Simulation summary

Calculations on CFC(O)O adsorbed on Ru(0001) with RPBE//rev-vdW-DF2 (remark: the same calculation in rev-vdW-DF2 missed its lab check) yield a formation energy referenced to gas-phase H2O, CH4, HF and H2 of 4.76 eV.